Computed values

Cu$_{2}$InAlSe$_{4}$ [I$\bar{4}$, #82], -0.75% biaxial strain in the (001) plane by HSE06 => volume 23.2 Å³ per atom
MgCdPbZnSe$_{4}$ [I$\bar{4}$, #82] by HSE06 => volume 29.0 Å³ per atom